First-principles data

According to PBEsol, CaNi4Au8 (space group C2/m) has a near-Fermi-level density of states (DOS, window half-width ≈ 0.4 eV) of 0.758 states/eV per atom.

According to LDA, a neutral nitrogen interstitial (N_i) in NbWGeSi3 (space group P4mm) (cell size N_atoms = 24) has a near-Fermi-level density of states (DOS, window half-width ≈ 0.4 eV) of 0.333 states/eV per atom.